At the DD-r2SCANH with spin-orbit coupling level, Li2CaZrSe4 (C2) shows a DD-r²SCANH E_g(min. direct) − E_g(fundamental) of 0.07 eV.